DFT results

C$_{13}$H$_{14}$ClNO$_{7}$S (P$\bar{1}$) by r2SCAN+rVV10 → S quadrupolar coupling constant C$_{Q}$ (absolute value) 7.77 MHz, highest pure quadrupole resonance frequency of sulfur 3.92 MHz, electric field gradient V$_{zz}$ at Cl 34.7 ×10²¹ V/m², electric field gradient asymmetry η at the chlorine nucleus 0.12, Cl quadrupolar coupling constant C$_{Q}$ (absolute value) 68.6 MHz, highest pure quadrupole resonance frequency of chlorine 34.4 MHz
DyTb$_{2}$Tl$_{3}$Se$_{6}$ (C2/m) by r2SCAN+rVV10 → m*$_{DOS}$ (electrons) 3.4 mₑ, conduction-band effective DOS at 300 K 1.6e+20 cm⁻³, gap to the next-higher conduction band 0.06 eV, effective mass (holes) 0.28 mₑ, hole density-of-states effective mass 0.30 mₑ, valence band effective density of states N$_{v}$ at 300 K 4.2e+18 cm⁻³
V$_{2}$SrCs$_{3}$F$_{9}$ (P$\bar{3}$m1) by r2SCAN+U → electric field gradient V$_{zz}$ at Sr -1.49 ×10²¹ V/m², electric field gradient asymmetry η at the strontium nucleus 0.00, Sr quadrupolar coupling constant C$_{Q}$ (absolute value) 11.0 MHz, highest pure quadrupole resonance frequency of strontium 1.83 MHz, electric field gradient V$_{zz}$ at V 0.032 ×10²¹ V/m², electric field gradient asymmetry η at the vanadium nucleus 0.00
ordered Ba$_{1.5}$Sr$_{0.5}$Ge (Ibam) by r2SCAN meta-GGA → avg. Bader charge (Ba) 1.10 e, avg. Bader charge (Sr) 1.22 e, avg. Bader charge (Ge) -2.26 e
CuNiY$_{2}$ (Amm2) by r2SCAN meta-GGA → V/N 20.8 Å³ per atom
FeBPO$_{6}$H$_{2}$ (P3$_{2}$21) by HSE06 hybrid DFT → max abs(m) in Fe atomic spheres 3.53 Bohr magnetons
La4SiTe3 (P2/c) by r2SCAN+rVV10 (remark: metallic, and in good metals electrons carry most of the heat) → Pugh's ratio B/G 1.87, longitudinal speed of sound 4.07 km s⁻¹, transverse acoustic velocity 2.27 km s⁻¹, average elastic wave velocity v$_{m}$ 2.53 km s⁻¹, Debye temperature (Θ$_{D}$) 234 K, minimum lattice contribution to the thermal conductivity 0.46 W m⁻¹ K⁻¹
NiZnCu$_{2}$Te$_{4}$ (I$\bar{4}$2m) by r2SCAN+rVV10 → occupation n_5s per Te atom 1.8, occupied Te 5s band center relative to the Fermi level -11.42 eV, occupation n_5p per Te atom 4.6, occupied Te 5p band center relative to the Fermi level -2.93 eV
C20H10F4I2N4 (P-1) by r2SCAN+rVV10 → theoretical lowest direct bandgap including spin-orbit interaction 3.08 eV
PaTlNa$_{2}$Te$_{4}$ (P2/m) by HSE06 hybrid DFT → theoretical minimum direct band gap 1.31 eV, theoretical band gap with SOC 0.78 eV, theoretical lowest direct bandgap including spin-orbit interaction 1.08 eV
ZnNi$_{3}$Si$_{2}$ (P6/mmm) by r2SCAN meta-GGA → V/N 12.9 Å³ per atom
ZrTaGaC (P-6m2) by r2SCAN meta-GGA → zirconium 4d density of states at the Fermi energy per eV per zirconium atom 0.67, tantalum 5d density of states at the Fermi energy per eV per tantalum atom 0.41, gallium 4s density of states at the Fermi energy per eV per gallium atom 0.014, gallium 4p density of states at the Fermi energy per eV per gallium atom 0.18, carbon 2p density of states at the Fermi energy per eV per carbon atom 0.047
Hf$_{2}$MnSr$_{3}$O$_{9}$ (P$\bar{3}$m1) by HSE06 hybrid DFT → theoretical band gap 4.00 eV
Zn$_{4}$(C$_{2}$O$_{4}$)(PO$_{4}$)$_{2}$·2H$_{2}$O (P2$_{1}$/c) by r2SCAN+rVV10 shifted to the HSE06 gap → refractive index at 589 nm for light polarized at 8° to a 1.65, n$_{b}$(589 nm) 1.66, RI at 589 nm (close to the ab-plane normal) 1.73
AuCuPt$_{4}$ (P4/mmm) by r2SCAN meta-GGA → theoretical band gap 0.00 eV
CaNi$_{2}$P$_{4}$O$_{14}$ (P1) by r2SCAN+U → elastic tensor component C$_{45}$ -4.6 GPa, elastic tensor component C$_{46}$ -0.8 GPa, elastic tensor component C$_{56}$ -5.4 GPa